First-principles data

α-Al$_{2}$O$_{3}$, substitutional C on the O site, charge +3, spin 1/2, about C1 symmetry, nucleus: Al with 5 O at 1.85 to 1.97 Å and 1 C at 2.18 Å, 2.18 Å from the atom with the most spin
functional: PBEsol on HSE06 geometries
remark: the isotropic part lacks core polarization
isotropic ²⁷Al HFCC: 20.2 MHz
axial hyperfine coupling constant b of ²⁷Al with A∥ = a + 2b: 5.79 MHz

wurtzite AlN in P63mc, P on Al's site, charge +1, spin 1/2, about Cs symmetry, nucleus: Al with 4 N at 1.87 to 1.95 Å, 3.13 Å from the atom with the most spin, mean of 2 alike
functional: DD-PBE0 on HSE06 geometries
remark: this charge is never the stable one; the isotropic part lacks core polarization
isotropic ²⁷Al HFCC: 14.0 MHz
axial hyperfine coupling constant b of ²⁷Al with A∥ = a + 2b: 1.32 MHz